First-principles data

orthorhombic CsUAuTe3(110) surface [Cmcm, No. 63], 8.4 Å film | DFT-PBEsol | avg. NN distance rNN 2.900 Å | extent of the slab's atomic coordinates along the surface normal 7.463 Å | closest atom–atom distance 2.631 Å
monoclinic NbMoSe4 [C2/m, No. 12], ultrathin sheet, 2 layers | r2SCAN+D3(BJ) | avg. NN distance rNN 2.545 Å | geometric thickness (center to center of the outermost atoms) 9.786 Å | mean layer spacing 6.415 Å
tetragonal Hf3FeRh2(101) surface [P4/mmm, No. 123], 11.9 Å film | DFT-PBEsol | avg. NN distance rNN 2.619 Å | extent of the slab's atomic coordinates along the surface normal 10.78 Å | closest atom–atom distance 2.429 Å
1T-TiTe2 [P-3m1], sheet, 3 layers | r2SCAN+D3(BJ) | avg. NN distance rNN 2.764 Å | geometric thickness (center to center of the outermost atoms) 16.75 Å | mean layer spacing 6.656 Å
hexagonal argentous fluoride(10-10) surface [P63/mmc, No. 194], 5.3 Å film | DFT (r2SCAN) (remark: doubtful: the cell's symmetry or starting geometry may have kept it from a lower structure) | avg. NN distance rNN 2.313 Å
tetragonal NbMn4P2(001) surface [P42/mnm, No. 136], 3.6 Å film | DFT (r2SCAN) | avg. NN distance rNN 2.255 Å | extent of the slab's atomic coordinates along the surface normal 2.112 Å | closest atom–atom distance 2.118 Å
tetragonal CaY2As2(100) surface [P4/mbm, No. 127], 11.6 Å film | DFT (r2SCAN) | avg. NN distance rNN 2.855 Å | extent of the slab's atomic coordinates along the surface normal 10.07 Å | closest atom–atom distance 2.798 Å
Ag4Cu3 [C2/m], (100) surface, 9.4 Å film | DFT (r2SCAN) | avg. NN distance rNN 2.579 Å | extent of the slab's atomic coordinates along the surface normal 7.749 Å | closest atom–atom distance 2.435 Å
Ir6Al2B [Fm-3m], (111) surface, 18.1 Å film | DFT (r2SCAN) | avg. NN distance rNN 2.189 Å | extent of the slab's atomic coordinates along the surface normal 15.80 Å | closest atom–atom distance 2.006 Å
hexagonal Pd2AuZn6(10-10) surface [P-62m, No. 189], 12.7 Å film | DFT (r2SCAN) | avg. NN distance rNN 2.603 Å | extent of the slab's atomic coordinates along the surface normal 11.25 Å | closest atom–atom distance 2.540 Å
Sr6RhSb2 [P-62m], (10-10) surface, 15.0 Å film | DFT (r2SCAN) | avg. NN distance rNN 3.246 Å | extent of the slab's atomic coordinates along the surface normal 13.95 Å | closest atom–atom distance 3.113 Å
hexagonal titanium(IV) selenide [P63/mmc, No. 194], ultrathin sheet, 3 layers | r2SCAN+D3(BJ) | avg. NN distance rNN 2.554 Å | geometric thickness (center to center of the outermost atoms) 15.36 Å | mean layer spacing 6.146 Å
tetragonal anhydrous magnesium sulfate(110) surface [I41/amd, No. 141], 11.6 Å film | hybrid DFT (HSE06) | avg. NN distance rNN 1.585 Å | extent of the slab's atomic coordinates along the surface normal 11.11 Å | closest atom–atom distance 1.464 Å
cubic Mn8N(111) surface [Fm-3m, No. 225], 8.2 Å film | DFT-PBEsol (remark: doubtful) | avg. NN distance rNN 2.003 Å | extent of the slab's atomic coordinates along the surface normal 6.228 Å | closest atom–atom distance 1.857 Å
monoclinic ordered Cd0.6Hg0.4S0.4Te0.6(010) surface [Cm, No. 8], 4.4 Å film | DFT (r2SCAN) | avg. NN distance rNN 2.601 Å | extent of the slab's atomic coordinates along the surface normal 3.312 Å | closest atom–atom distance 2.467 Å
Ta4Ga2C, (100) surface slab, about 7 Å thick (on the ordered crystal's own axes), with Nb for the outermost Ta | DFT-PBEsol | avg. NN distance rNN 2.263 Å | geometric thickness (center to center of the outermost atoms) 5.549 Å | distance from a substituent to the closest unsubstituted atom of the slab 2.084 Å